Simulation summary

polar orthorhombic (Pca21) HfO2 with Al on 9.38% of the cation sites and V on 9.38% of the cation sites, stress-free, one quasi-random Hf26Al3V3O64 cell by r2SCAN+rVV10 (remark: not checked against measurements) → Hill-averaged bulk modulus 152 GPa, shear modulus G (VRH) 76 GPa
a-Si2N2O surface (1.7 NH2 nm⁻², 3.4 OH nm⁻², 3.4 NH nm⁻²), band of the Si-N stretch of NH2 bonded to Si (2 modes per cell), simulation cell of 1.2 nm² by DFT-PBEsol (remark: not checked against measurements; one small patch, and a learned potential made the glass; rough, from few k-points) → infrared band strength per cell, summed over the two in-plane axes 450 km/mol
ditantalum nitride in P-31m, vacancy-mediated lanthanum diffusion, substitutional on the Ta site, paired with V_Ta by DFT-r2SCAN (remark: this method missed its lab check) → Q at fixed vacancy concentration 3.32 eV
adsorbate-free Cu(100), Mo atom (bonded to 2 O and 2 Cl, and to Cu of the surface) of intact adsorbed MoO2Cl2, surface coverage 0.99 nm⁻² by PBEsol ΔSCF on r2SCAN+rVV10 geometries (remark: not checked against measurements; at best metastable, as a reacted form is lower; less sure for a transition metal in a compound) → vacuum-referenced Mo 3d5/2 binding-energy shift (work function of the adsorbate-free surface added) vs. gas-phase MoO2Cl2 (Mo bonded to 2 O and 2 Cl) -4.97 eV